DFT results

crystal & case & method & remark & result \\
\hline
dried amorphous SiO2, with strained, exposed Si and 1.4 free OH per nm² & reaction SiH4 → SiH3* + H*, 1.45 nm² cell, gas at 10 Pa & transition-state theory on HSE06-D3(BJ)//r2SCAN+rVV10 & r2SCAN+rVV10 missed its lab check on sticking probabilities; one patch of a glass that a learned potential made; the slab has a lower form; with estimated vibrations & log10 of the rate constant from the adsorbed state in s⁻¹ at 250 °C 7.2 \\
amorphous Si$_{3}$N$_{4}$ with 4.3 NH$_{2}$ and 4.3 NH per 100 Å² of surface & reaction RuO4 → RuO4* (in which the surface's Si-N bond parts) at a full inhibitor layer of butylamine (bound by BuNH2 → C4H11N*; 1.7 per nm²), less one molecule per cell,, A = 1.16 nm², P = 10 Pa & transition-state theory on HSE06-D3(BJ)//r2SCAN+rVV10 & not checked against measurements; a lower path may exist; from a constrained structure, not a true saddle; its edge-sharing tetrahedra may be unusually reactive; one patch of a glass that a learned potential made; the adsorbed precursor is ionized, so this holds only at about one per cell; the slab has a lower form; with estimated vibrations & log10 of the rate constant from the adsorbed state in s⁻¹ at 250 °C -4.8 \\
bare Ru(0001) & reaction HfCp(NMe2)3 → Hf(C5H5)(NMe2)2* + NMe2* (HfCp(NMe2)3 = (cyclopentadienyl)tris(dimethylamido)hafnium) at a full inhibitor layer of butylphosphonic acid (bound by BuPO3H2 → PC4H10O3* + ½ H2; 5.7 per nm²), less one molecule per cell,, 1.57 nm² cell, gas at 10 Pa & transition-state theory on rev-vdW-DF2//r2SCAN+rVV10 & not checked against measurements; a surface atom is drawn up, over an unknown barrier; from a constrained structure, not a true saddle; its electronic state is in doubt; the reference layer relaxed to a lower form; with estimated vibrations & log10 of the rate constant from the adsorbed state in s⁻¹ at 250 °C -67.2 \\
amorphous HfO$_{2}$ surface bearing 6.7 OH groups per nm² & reaction O-H* + Hf(NMe2)4 → O-Hf(NMe2)3* + HNMe2 (Hf(NMe2)4 = tetrakis(dimethylamido)hafnium) at a full inhibitor layer of bis(dimethylamino)dimethylsilane (bound by SiMe2(NMe2)2 + H* → SiC4H12N* + C2H7N; 1.7 per nm²), less one molecule per cell,, A = 1.19 nm², P = 10 Pa & transition-state theory on rev-vdW-DF2//r2SCAN+rVV10 & not checked against measurements; one patch of a glass that a learned potential made; other bonds change too; with estimated vibrations & log10 of the rate constant from the adsorbed state in s⁻¹ at 250 °C 10.4; log10 of the reverse rate constant in s⁻¹ at 250 °C 12.8; log10 of the reaction probability at 250 °C 0.0 \\
W(110) (clean surface) & reaction [C3H7O]* + Mo(CO)6 → [C3H7O]Mo(CO)5* + CO at a full inhibitor layer of isopropanol (bound by iPrOH → C3H7O* + ½ H2; 4.0 per nm²), A = 1.48 nm², P = 10 Pa & transition-state theory on rev-vdW-DF2//r2SCAN+rVV10 & not checked against measurements; from a constrained structure, not a true saddle; the top may be a constrained point on the way into the layer; with estimated vibrations & log10 of the rate constant from the adsorbed state in s⁻¹ at 250 °C -8.3 \\
TiN(111) capped by 1 ML O in the next-layer N positions, with one in three O bearing H & reaction O-H* + Ru(chd)(CO)3 → O-Ru(CO)3(chd·H)* (Ru(chd)(CO)3 = tricarbonyl(1,3-cyclohexadiene)ruthenium), A = 0.93 nm², P = 10 Pa & transition-state theory on rev-vdW-DF2//r2SCAN+rVV10 & this method missed its lab check on sticking probabilities; with estimated vibrations & log10 of the rate constant from the adsorbed state in s⁻¹ at 250 °C -6.1 \\
amorphous Al$_{2}$O$_{3}$ surface bearing 7.2 OH groups per nm² & reaction CoCp(CO)2 → Co(C5H5)(CO)* + CO (CoCp(CO)2 = dicarbonyl(cyclopentadienyl)cobalt), A = 1.11 nm², P = 10 Pa & transition-state theory on rev-vdW-DF2//r2SCAN+rVV10 & this method missed its lab check on sticking probabilities; includes a surface proton's move; one patch of a glass that a learned potential made; the slab has a lower form; with estimated vibrations & log10 of the rate constant from the adsorbed state in s⁻¹ at 250 °C -1.6 \\
amorphous TiO$_{2}$ surface bearing 4.1 OH groups per nm² & reaction HfCp2Me2 → Hf(C5H5)2Me* + Me* (HfCp2Me2 = bis(cyclopentadienyl)dimethylhafnium), A = 1.46 nm², P = 10 Pa & transition-state theory on rev-vdW-DF2//r2SCAN+rVV10 & this method missed its lab check on sticking probabilities; a lower path may exist; one patch of a glass that a learned potential made; with estimated vibrations & log10 of the rate constant from the adsorbed state in s⁻¹ at 250 °C 5.7 \\
amorphous Ta$_{2}$O$_{5}$ surface bearing 4.7 OH groups per nm² & reaction [C2H3O2]H* + Hf(NMe2)4 → [C2H3O2]Hf(NMe2)3* + HNMe2 (Hf(NMe2)4 = tetrakis(dimethylamido)hafnium) at a full inhibitor layer of acetic acid (bound by AcOH + OH* → C2H3O2* + H2O; 3.9 per nm²), less one molecule per cell,, A = 1.27 nm², P = 10 Pa & transition-state theory on rev-vdW-DF2//r2SCAN+rVV10 & not checked against measurements; one patch of a glass that a learned potential made; the slab has a lower form; with estimated vibrations & log10 of the rate constant from the adsorbed state in s⁻¹ at 250 °C 10.7 \\
Cu(111) (clean surface) & reaction Hf(NMe2)4 → C8H23HfN4* + H* (by C-H scission; Hf(NMe2)4 = tetrakis(dimethylamido)hafnium) at a full inhibitor layer of 2,2,6,6-tetramethyl-3,5-heptanedione (enol) (bound by Hthd → C11H19O2* + ½ H2; 1.3 per nm²), A = 1.48 nm², P = 10 Pa & transition-state theory on optB88-vdW//r2SCAN+rVV10 & not checked against measurements; the inhibitors move aside, over an unknown barrier; with estimated vibrations & log10 of the rate constant from the adsorbed state in s⁻¹ at 250 °C -0.7 \\
Mo(110) (clean surface) & reaction [C4H9S]* + Mo(CO)6 → [C4H9S]Mo(CO)5* + CO at a full inhibitor layer of butanethiol (bound by BuSH → C4H9S* + ½ H2; 5.9 per nm²), less one molecule per cell,, A = 1.54 nm², P = 10 Pa & transition-state theory on optB88-vdW//r2SCAN+rVV10 & not checked against measurements; from a constrained structure, not a true saddle; with estimated vibrations & log10 of the rate constant from the adsorbed state in s⁻¹ at 250 °C -14.3 \\
Cl-capped silicon (100)-(2×1) surface, one Cl on each atom of the dimers & reaction PH2(tBu) → PH(tBu)* + H* (opening one of the surface's Si-Si bonds; PH2(tBu) = (tert-butyl)phosphine), A = 1.18 nm², P = 10 Pa & transition-state theory on rev-vdW-DF2//r2SCAN+rVV10 & this method missed its lab check on sticking probabilities; with estimated vibrations & log10 of the rate constant from the adsorbed state in s⁻¹ at 250 °C -2.2 \\